Calculated properties

N at the Σ3 (111)[1-10] symmetric tilt grain boundary (coherent twin) in fcc Cu, interstitial, 1.51 solute atoms per nm² by PBEsol + Landauer transport (remark: the same calculation in r2SCAN missed its lab check on pure metals' clean boundaries; may not be converged) → solute-induced increase in specific grain boundary resistance 0.234 fΩ m², ASR (area-specific resistance) 0.260 fΩ m², mean probability of electron backscattering at the interface 22.5 %, Landauer conductance divided by cross-sectional area 0.8634 ×10¹⁵ S/m²
Si at the Σ13 (431) symmetric tilt boundary with a [-111] tilt axis in bcc molybdenum, on Mo sites, solute coverage 0.99 atoms/nm² by LAK + Landauer transport (remark: the same calculation in r2SCAN missed its lab check on pure metals' clean boundaries; may not be converged) → solute-induced increase in specific grain boundary resistance 0.081 fΩ m², ASR (area-specific resistance) 0.944 fΩ m², mean probability of electron backscattering at the interface 51.8 %, Landauer conductance divided by cross-sectional area 0.5492 ×10¹⁵ S/m²
H atom in an interstitial site of the asymmetric 70° (10 -6 -4 1)/(8 -6 -2 -9) GB in hcp Ru, MLIP stability rank 14/112 (rank 1 most stable), solute coverage 0.99 atoms/nm² by PBEsol + Landauer transport (remark: the same calculation in r2SCAN missed its lab check on pure metals' clean boundaries) → solute-induced increase in specific grain boundary resistance 0.009 fΩ m², ASR (area-specific resistance) 0.771 fΩ m², mean electron reflectivity seen from the (10 -6 -4 1) grain 51.9 %, mean electron reflectivity seen from the (8 -6 -2 -9) grain 57.7 %, Landauer conductance divided by cross-sectional area 0.7102 ×10¹⁵ S/m²
S substituting for Al at the Σ5 (310)[001] symmetric tilt grain boundary in CsCl-type RuAl, 1.18 solute atoms per nm² by LAK + Landauer transport (remark: the same calculation in r2SCAN missed its lab check on pure metals' clean boundaries; may not be converged) → solute-induced increase in specific grain boundary resistance 0 fΩ m², ASR (area-specific resistance) 2.56 fΩ m², mean probability of electron backscattering at the interface 76.9 %, Landauer conductance divided by cross-sectional area 0.3000 ×10¹⁵ S/m²